formula	symmetry	case	theory	remark	result
In2Ca2S5	P-3m1, no. 164	nanosheet, 2L	r2SCAN+D3(BJ)	-	cleavage energy 0.3 J/m²
Cu2YLiP2(10-10) surface	P-3m1, no. 164	slab thickness = 6.8 Å	BEEF-vdW	doubtful: it includes the strain energy of another functional's geometry	surface energy 1.4 J/m²